## YIr3 (C2/m), (100)-oriented surface, 8.6 Å thick film
PBEsol results
workfunction: 4.49 eV

## NiB4 (R-3m), (11-20) surface, 10.1 Å film
HSE12s results
workfunction: 5.16 eV

## Fe2Ir5Ni2, thin (001)-oriented layer, approximately 11 Å thick, indexed in the ordered unit cell, with Cu on the outermost Fe sites
r2SCAN results
remark: doubtful
workfunction: 5.20 eV

## TaGeSb (P4/nmm), (100) surface, 11.1 Å film
PBEsol results
workfunction: 4.42 eV

## MoReS3Te (Pmn2_1), two-dimensional (2D) nanosheet, 1 layer thick
r²SCAN+D3(BJ)-ATM results
remark: doubtful
workfunction: 4.69 eV

## Fe2Pt5Ni3 (P4/mmm), (101) surface, 10.6 Å film
HISS results
workfunction: 4.49 eV

## Nb2TiSe6, substitutional P on the Se site (next to 1 Nb and 2 Ti) in a sheet, on 1 of 18 sublattice sites
vdW-DF-C09 results
workfunction: 5.15 eV

## Sr5CaZn4 (P4/mmm), (110) surface, 8.2 Å film
r²SCAN+D3(BJ)-ATM results
workfunction: 2.73 eV

## MnGeTe3 (R-3), two-dimensional (2D) nanosheet, number of layers: 2
r2SCAN results
workfunction: 5.09 eV

## Hf3TiTe8, As substituting for Te (next to 3 Hf) in a sheet, 1 in 24
LDA results
workfunction: 5.31 eV

## In2GaTeSe2, neutral missing Ga atom (next to 1 In, 2 Se and 1 Te) in a sheet, 36-atom supercell
PBEsol results
remark: doubtful
workfunction: 5.46 eV

## Cu7Zn2, (10-10) film, about 12 Å thick, with Ag for the outermost Cu
OFR2 results
workfunction: 4.65 eV

## α2-Ti3Al, (10-10)-oriented surface, 4.9 Å thick film
LAK results
workfunction: 3.72 eV

## La3In2 (Immm), (010)-oriented surface, 7.4 Å thick film
mBEEF results
workfunction: 3.97 eV

## LaRhBN (P4/nmm), (001)-oriented surface, 7.5 Å thick film
PBEsol results
workfunction: 2.03 eV

## SrScSn (P4/nmm), (100)-oriented surface, 9.5 Å thick film
WC results
workfunction: 2.92 eV

## YPt5Al2 (I4/mmm), (100) surface, 4.1 Å film
r²SCAN+SOC results
workfunction: 4.38 eV

## Mg2LaZn4 (I4/mmm), (100) surface, 6.9 Å film
HSE06 results
workfunction: 3.98 eV

## VZrCN (R-3m), (11-20)-oriented surface, 7.7 Å thick film
LDA results
workfunction: 3.56 eV

## Ti4IrAu (P4/mmm), (110)-oriented surface, 8.6 Å thick film
HSEsol results
workfunction: 4.13 eV

## MgTiAuAg (F-43m), (110)-oriented surface, 4.6 Å thick film
GAM results
workfunction: 3.93 eV

## MgNi6In5 (C2/m), (100)-oriented surface, 13.1 Å thick film
HSE06 results
workfunction: 4.57 eV

## Hf4AlP (I422), (100)-oriented surface, 16.3 Å thick film
PBEsol results
workfunction: 3.28 eV

## Sc8RuCu2 (C2/m), (110)-oriented surface, 13.4 Å thick film
optB86b-vdW results
workfunction: 3.31 eV

## In2Te (Cmcm), (100) surface, 8.7 Å film
r2SCAN results
workfunction: 4.21 eV

## Ir3Co (R-3m), (11-20) surface, 8.0 Å film
BEEF-vdW results
workfunction: 4.99 eV

## Hf5NbFe4 (P4/mmm), (110) surface, 4.4 Å film
PBEsol results
workfunction: 4.06 eV

## NiAl5 (P4/mmm), (110)-oriented surface, 5.9 Å thick film
r²SCAN+rVV10 results
workfunction: 4.55 eV

## RhNiCuGa (F-43m), (110)-oriented surface, 4.1 Å thick film
optB88-vdW results
workfunction: 4.86 eV

## HfRuPdGa (I-4m2), (100)-oriented surface, 10.5 Å thick film
HSE06 results
workfunction: 4.13 eV

## Ta2NbGa2 (P4/mbm), (100)-oriented surface, 6.8 Å thick film
BEEF-vdW results
workfunction: 4.49 eV

## VHfTaC3 (I4mm), (110)-oriented surface, 8.8 Å thick film
PBEsol results
workfunction: 3.67 eV